First-principles data

At the a collision-limit estimate on ωB97M-V//PBE0-D3(BJ) level, the gas-phase reaction TaF4(NHMe) → TaF4 + NHMe (remark: not checked against measurements) shows an upper-limit estimate of log10(k_∞ / s⁻¹) at T = 200 °C of -22.8, an upper-limit estimate of log10(k_∞ / s⁻¹) at T = 300 °C of -15.5 and an upper-limit estimate of log10(k_∞ / s⁻¹) at T = 400 °C of -10.4.
According to a collision-limit estimate on ωB97M-V//PBE0-D3(BJ), the gas-phase reaction [Ti(CF3)4]2 → 2 Ti(CF3)4 (remark: not checked against measurements; the functionals disagree widely; a species has a lower, rearranged form) has an upper-limit estimate of log10(k_∞ / s⁻¹) at T = 200 °C of 0.9, an upper-limit estimate of log10(k_∞ / s⁻¹) at T = 300 °C of 4.6 and an upper-limit estimate of log10(k_∞ / s⁻¹) at T = 400 °C of 7.1.
According to a collision-limit estimate on ωB97M(2)//PBE0-D3(BJ), the gas-phase reaction Rh(allyl)(chd) → Rh(chd) + allyl (chd: 1,3-cyclohexadiene) (remark: not checked against measurements; a structure keeps a stray imaginary mode) has an upper-limit estimate of log10(k_∞ / s⁻¹) at T = 200 °C of -21.1, an upper-limit estimate of log10(k_∞ / s⁻¹) at T = 300 °C of -13.8 and an upper-limit estimate of log10(k_∞ / s⁻¹) at T = 400 °C of -8.8.
At the a collision-limit estimate on PBE0-D3(BJ) level, the gas-phase reaction Rh(MeCp)(CO)2 → Rh(MeCp)(CO) + CO (remark: not checked against measurements; a ground state's spin is unsure) shows an upper-limit estimate of log10(k_∞ / s⁻¹) at T = 200 °C of -8.0, an upper-limit estimate of log10(k_∞ / s⁻¹) at T = 300 °C of -3.5 and an upper-limit estimate of log10(k_∞ / s⁻¹) at T = 400 °C of -0.3.
According to a collision-limit estimate on r2SCAN-D4//PBE0-D3(BJ), the gas-phase reaction RhBr3 → RhBr2 + Br (remark: not checked against measurements; a ground state's spin is unsure) has an upper-limit estimate of log10(k_∞ / s⁻¹) at T = 200 °C of -6.0, an upper-limit estimate of log10(k_∞ / s⁻¹) at T = 300 °C of -2.1 and an upper-limit estimate of log10(k_∞ / s⁻¹) at T = 400 °C of 0.6.
At the a collision-limit estimate on ωB97M(2)//PBE0-D3(BJ) level, the gas-phase reaction ScCp2I → ScCp2 + I (remark: not checked against measurements) shows an upper-limit estimate of log10(k_∞ / s⁻¹) at T = 200 °C of -23.4, an upper-limit estimate of log10(k_∞ / s⁻¹) at T = 300 °C of -16.4 and an upper-limit estimate of log10(k_∞ / s⁻¹) at T = 400 °C of -11.5.
At the a collision-limit estimate on CCSD(T)//PBE0-D3(BJ) level, the gas-phase reaction GaMe2Ph → GaMe2 + Ph (remark: not checked against measurements) shows an upper-limit estimate of log10(k_∞ / s⁻¹) at T = 200 °C of -21.8, an upper-limit estimate of log10(k_∞ / s⁻¹) at T = 300 °C of -14.6 and an upper-limit estimate of log10(k_∞ / s⁻¹) at T = 400 °C of -9.6.
At the a collision-limit estimate on ωB97M(2)//PBE0-D3(BJ) level, the gas-phase reaction WCl2(NH2)4 → WCl(NH2)4 + Cl (remark: not checked against measurements) shows an upper-limit estimate of log10(k_∞ / s⁻¹) at T = 200 °C of -9.3, an upper-limit estimate of log10(k_∞ / s⁻¹) at T = 300 °C of -4.6 and an upper-limit estimate of log10(k_∞ / s⁻¹) at T = 400 °C of -1.3.
At the a collision-limit estimate on r2SCAN-D4//PBE0-D3(BJ) level, the gas-phase reaction Ti(OMe)4(NHMe2) → Ti(OMe)4 + HNMe2 (remark: not checked against measurements; at the collision or kT/h limit) shows an upper-limit estimate of log10(k_∞ / s⁻¹) at T = 300 °C of 13.1.
According to a collision-limit estimate on r2SCAN-D4//PBE0-D3(BJ), the gas-phase reaction AgCp → Ag + Cp (remark: not checked against measurements) has an upper-limit estimate of log10(k_∞ / s⁻¹) at T = 200 °C of 0.1, an upper-limit estimate of log10(k_∞ / s⁻¹) at T = 300 °C of 2.9 and an upper-limit estimate of log10(k_∞ / s⁻¹) at T = 400 °C of 4.9.
At the a collision-limit estimate on CCSD(T)//PBE0-D3(BJ) level, the gas-phase reaction AlF3(CO) → AlF3 + CO (remark: not checked against measurements) shows an upper-limit estimate of log10(k_∞ / s⁻¹) at T = 200 °C of 10.6, an upper-limit estimate of log10(k_∞ / s⁻¹) at T = 300 °C of 11.7 and an upper-limit estimate of log10(k_∞ / s⁻¹) at T = 400 °C of 12.4.
At the a collision-limit estimate on r2SCAN-D4//PBE0-D3(BJ) level, the gas-phase reaction ZrCl3I → ZrCl2I + Cl (remark: not checked against measurements) shows an upper-limit estimate of log10(k_∞ / s⁻¹) at T = 200 °C of -35.7, an upper-limit estimate of log10(k_∞ / s⁻¹) at T = 300 °C of -26.5 and an upper-limit estimate of log10(k_∞ / s⁻¹) at T = 400 °C of -20.0.
According to a collision-limit estimate on ωB97M-V//PBE0-D3(BJ), the gas-phase reaction Cr(CO)5(PH3) → Cr(CO)4(PH3) + CO (remark: not checked against measurements) has an upper-limit estimate of log10(k_∞ / s⁻¹) at T = 200 °C of 1.0, an upper-limit estimate of log10(k_∞ / s⁻¹) at T = 300 °C of 4.1 and an upper-limit estimate of log10(k_∞ / s⁻¹) at T = 400 °C of 6.3.
According to a collision-limit estimate on CCSD(T)//PBE0-D3(BJ), the gas-phase reaction Ta(O)Me3 → Ta(O)Me2 + Me (remark: not checked against measurements) has an upper-limit estimate of log10(k_∞ / s⁻¹) at T = 200 °C of -18.8, an upper-limit estimate of log10(k_∞ / s⁻¹) at T = 300 °C of -12.3 and an upper-limit estimate of log10(k_∞ / s⁻¹) at T = 400 °C of -7.7.
According to a collision-limit estimate on PBE0-D3(BJ), the gas-phase reaction ZnCl(NC4H8) → ZnCl + NC4H8 (NC4H8: pyrrolidino) (remark: not checked against measurements) has an upper-limit estimate of log10(k_∞ / s⁻¹) at T = 200 °C of -9.7, an upper-limit estimate of log10(k_∞ / s⁻¹) at T = 300 °C of -4.7 and an upper-limit estimate of log10(k_∞ / s⁻¹) at T = 400 °C of -1.2.
At the a collision-limit estimate on CCSD(T)//PBE0-D3(BJ) level, the gas-phase reaction RuCpI(CO)2 → RuI(CO)2 + Cp (remark: not checked against measurements) shows an upper-limit estimate of log10(k_∞ / s⁻¹) at T = 200 °C of -22.3, an upper-limit estimate of log10(k_∞ / s⁻¹) at T = 300 °C of -14.7 and an upper-limit estimate of log10(k_∞ / s⁻¹) at T = 400 °C of -9.4.
According to a collision-limit estimate on CCSD(T)//PBE0-D3(BJ), the gas-phase reaction Ru(C6H6)(dmbd) → Ru(C6H6) + dmbd (dmbd: 2,3-dimethylbutadiene) (remark: not checked against measurements) has an upper-limit estimate of log10(k_∞ / s⁻¹) at T = 200 °C of -21.6, an upper-limit estimate of log10(k_∞ / s⁻¹) at T = 300 °C of -14.3 and an upper-limit estimate of log10(k_∞ / s⁻¹) at T = 400 °C of -9.3.
According to a collision-limit estimate on ωB97M(2)//PBE0-D3(BJ), the gas-phase reaction Bi(OH)2 → Bi(OH) + OH (remark: not checked against measurements) has an upper-limit estimate of log10(k_∞ / s⁻¹) at T = 200 °C of -12.5, an upper-limit estimate of log10(k_∞ / s⁻¹) at T = 300 °C of -7.4 and an upper-limit estimate of log10(k_∞ / s⁻¹) at T = 400 °C of -3.8.
At the a collision-limit estimate on ωB97M(2)//PBE0-D3(BJ) level, the gas-phase reaction W(SiMe3)F5 → WF5 + SiMe3 (remark: not checked against measurements) shows an upper-limit estimate of log10(k_∞ / s⁻¹) at T = 200 °C of -1.8, an upper-limit estimate of log10(k_∞ / s⁻¹) at T = 300 °C of 1.9 and an upper-limit estimate of log10(k_∞ / s⁻¹) at T = 400 °C of 4.6.
At the a collision-limit estimate on ωB97M(2)//PBE0-D3(BJ) level, the gas-phase reaction NbF → Nb + F (remark: not checked against measurements; spin-orbit coupling is treated only roughly) shows an upper-limit estimate of log10(k_∞ / s⁻¹) at T = 200 °C of -47.7, an upper-limit estimate of log10(k_∞ / s⁻¹) at T = 300 °C of -36.8 and an upper-limit estimate of log10(k_∞ / s⁻¹) at T = 400 °C of -29.0.
At the a collision-limit estimate on ωB97M-V//PBE0-D3(BJ) level, the gas-phase reaction Hf(CH2Ph)Cl3 → HfCl3 + CH2Ph (remark: not checked against measurements) shows an upper-limit estimate of log10(k_∞ / s⁻¹) at T = 200 °C of -12.3, an upper-limit estimate of log10(k_∞ / s⁻¹) at T = 300 °C of -6.8 and an upper-limit estimate of log10(k_∞ / s⁻¹) at T = 400 °C of -2.9.
According to a collision-limit estimate on ωB97M-V//PBE0-D3(BJ), the gas-phase reaction InMe2I → InMe2 + I (remark: not checked against measurements) has an upper-limit estimate of log10(k_∞ / s⁻¹) at T = 200 °C of -16.4, an upper-limit estimate of log10(k_∞ / s⁻¹) at T = 300 °C of -10.6 and an upper-limit estimate of log10(k_∞ / s⁻¹) at T = 400 °C of -6.6.
At the a collision-limit estimate on r2SCAN-D4//PBE0-D3(BJ) level, the gas-phase reaction NbO(OH)3 → NbO(OH)2 + OH (remark: not checked against measurements) shows an upper-limit estimate of log10(k_∞ / s⁻¹) at T = 200 °C of -36.0, an upper-limit estimate of log10(k_∞ / s⁻¹) at T = 300 °C of -26.5 and an upper-limit estimate of log10(k_∞ / s⁻¹) at T = 400 °C of -19.9.
According to a collision-limit estimate on PBE0-D3(BJ), the gas-phase reaction GeF4(thf) → GeF4 + THF (thf: tetrahydrofuran) (remark: not checked against measurements) has an upper-limit estimate of log10(k_∞ / s⁻¹) at T = 200 °C of 12.5.